PBEsol run on RbAu2PSe4 (I222), (001) plane strained biaxially by +0.75% finished: orientationally averaged effective hole mass (harmonic average) = 0.479 m_e, E_strained − E_unstrained = 0.467 meV atom⁻¹, mean in-plane normal stress in the tension-positive convention = 0.356 GPa
r2SCAN+rVV10 run on C4H5BrClN3 (P-1), at 0.5 gigapascals (remark: doubtful) finished: orientationally averaged effective hole mass (harmonic average) = 1.462 m_e
LDA run on B6As (R-3m), +0.75% shear strain between [0001] and [11-20] (remark: doubtful) finished: orientationally averaged effective hole mass (harmonic average) = 0.781 m_e
r²SCAN run on Rb3NbO8 (I-42m) (remark: doubtful) finished: orientationally averaged effective hole mass (harmonic average) = 4.468 m_e
PBEsol run on HfVO4 (C2/m), (001) plane strained biaxially by +1.6% (remark: doubtful: the gap is so narrow that the bands may be inverted) finished: orientationally averaged effective hole mass (harmonic average) = 4.038 m_e
rMS-RPBEl run on ScSb3S3Te3 (Pm) finished: orientationally averaged effective hole mass (harmonic average) = 0.177 m_e
r²SCAN run on CdZn3S2Se2 (Cmm2), on the lattice of PbZn3S2Se2 finished: orientationally averaged effective hole mass (harmonic average) = 0.377 m_e
PBEsol+SOC run on GdSb2O4Cl (P4/mmm) finished: orientationally averaged effective hole mass (harmonic average) = 0.749 m_e, maximum atom-resolved spin moment = 6.728 μB, largest orbital moment magnitude on any atom = 0.017 μB
PBEsol run on BeAs2 (C2/c), (001) plane strained biaxially by -0.8% (remark: doubtful: the gap is so narrow that the bands may be inverted) finished: orientationally averaged effective hole mass (harmonic average) = 0.160 m_e
optB88-vdW run on Cu2ZnTiS4 (I-4) finished: orientationally averaged effective hole mass (harmonic average) = 1.181 m_e, isotropic shear modulus μ (Hill approximation) = 19.57 GPa, aggregate Young's modulus Y (VRH) = 54.32 GPa, elastic tensor component C11 = 98.61 GPa, elastic tensor component C12 = 69.47 GPa
LDA run on C7H7IN2S (P-1), at 2 GPa finished: orientationally averaged effective hole mass (harmonic average) = 1.982 m_e
PBEsol run on Ga2AlB2N5 (Imm2), +3.6% shear strain between [010] and [001] (remark: doubtful) finished: orientationally averaged effective hole mass (harmonic average) = 0.813 m_e